Simulation summary

HfZrV2Si4 in Pmm2 was studied in TPSS (remark: doubtful: it includes the strain energy of another functional's geometry), where its E_form equals -0.48 eV atom⁻¹.

Zr5Nb in Pmmm was studied in PET-MAD-S 1.6 (machine-learned potential), where its E_form equals 0.12 eV atom⁻¹.

TaCo4Ni3Si4 in Pm was studied in DFT-PBEsol, where its E_form equals -0.49 eV atom⁻¹.

Within MACE-MPA-0 (machine-learned potential), SiZrCrN3 in P3m1 is found to have an E_form of -0.70 eV atom⁻¹.

Cd3PSb in Pmm2 was studied in PET-MAD-S 1.6 (machine-learned potential), where its E_form equals -0.03 eV atom⁻¹.

AuBr in P63mc was studied in MACE-MPA-0 (machine-learned potential) (remark: doubtful: it includes the strain energy of another functional's geometry), where its E_form equals 0.01 eV atom⁻¹. As measured, AuBr (phase not stated) has a formation enthalpy of -14 kJ/mol (298 K).

NbTi3Si4 in Pmmm was studied in DFT-PBE (remark: doubtful: it includes the strain energy of another functional's geometry), where its E_form equals -0.48 eV atom⁻¹.

Within optB86b-vdW, Ti3NbSi8 in C222 is found to have an E_form of -0.57 eV atom⁻¹.

Within DFT-PBE, LuMnSi in Pnma is found to have an E_form of -0.56 eV atom⁻¹.

cubic CsPbCl3 was studied in DFT-PBEsol, where its E_form equals -1.56 eV atom⁻¹.

Within DFT-PBE, Li4PbSe2I2 in P4/mmm is found to have an E_form of -1.03 eV atom⁻¹.

Within DFT-PBEsol, YAuCu4 in F-43m (remark: doubtful: it includes the strain energy of another functional's geometry) is found to have an E_form of -0.35 eV atom⁻¹.

Within DFT (LDA), Ba3Mg2Zr3Sb10 in Amm2 (remark: doubtful: it includes the strain energy of another functional's geometry) is found to have an E_form of -0.50 eV atom⁻¹.

Ag3Cl2Br in I4/mmm was studied in DFT-r2SCAN (remark: doubtful: it includes the strain energy of another functional's geometry), where its E_form equals -0.59 eV atom⁻¹.

Within DFT (LDA), rock-salt AlN (remark: doubtful: it includes the strain energy of another functional's geometry) is found to have an E_form of -1.68 eV atom⁻¹. Measurements on AlN (hexagonal, P63mc) find a formation enthalpy of -318.6 kJ/mol.

Within DFT (LDA), Nb2WCN2 in I4mm (remark: doubtful: it includes the strain energy of another functional's geometry) is found to have an E_form of -0.76 eV atom⁻¹.

Within MACE-MPA-0 (machine-learned potential), BiScO3 in R3m is found to have an E_form of -2.50 eV atom⁻¹.

Mg2SnSiN4 in C2 was studied in SCAN (remark: doubtful: it includes the strain energy of another functional's geometry), where its E_form equals -0.87 eV atom⁻¹.

Within DFT-PBEsol, FeCoSi2 in P21 is found to have an E_form of -0.68 eV atom⁻¹.

Within DFT-r2SCAN, In2AlP2Sb in Imm2 is found to have an E_form of -0.34 eV atom⁻¹.

Within DFT-PBEsol, a sheet of TiSnS2Se2 is found to have an E_form of -0.74 eV atom⁻¹.

Within PBE+D3(BJ), Al4TeSe2S in P3 is found to have an E_form of -0.62 eV atom⁻¹.

Within WC, RbCs3BrICl2 in P4/mmm (remark: doubtful: it includes the strain energy of another functional's geometry) is found to have an E_form of -1.86 eV atom⁻¹.

Within DFT-PBE, Pb3ZrNb2O9 in Cm (remark: doubtful: it includes the strain energy of another functional's geometry) is found to have an E_form of -2.27 eV atom⁻¹.

Ca2MgH4Sb2O10 in P-1 was studied in DFT-PBEsol, where its E_form equals -1.87 eV atom⁻¹.

Within DFT-PBE, zinc-blende TiC is found to have an E_form of -0.23 eV atom⁻¹. When TiC (NaCl type, Fm-3m) is measured, the formation enthalpy is -184.1 kJ/mol (298 K).

Within MACE-MPA-0 (machine-learned potential), Ba2SnTiO6 in P4mm is found to have an E_form of -2.78 eV atom⁻¹.

Mn3Pd20P6 in Fm-3m was studied in DFT-PBE, where its E_form equals -0.44 eV atom⁻¹.

LiGaF4 in R-3m was studied in DFT-r2SCAN (remark: doubtful: it includes the strain energy of another functional's geometry), where its E_form equals -2.77 eV atom⁻¹.

MgAl2O4 spinel in Fd-3m was studied in DFT-PBEsol, where its E_form equals -3.10 eV atom⁻¹. Experiment gives it a formation enthalpy of -2300.3 kJ/mol, or -3.4059 eV/atom (spinel, 298 K).

TaNb2N3 in R32 was studied in DFT-PBE (remark: doubtful: it includes the strain energy of another functional's geometry), where its E_form equals -1.17 eV atom⁻¹.

Within DFT-PBEsol, TaReMo2P4 in Pmm2 (remark: doubtful: it includes the strain energy of another functional's geometry) is found to have an E_form of -0.67 eV atom⁻¹.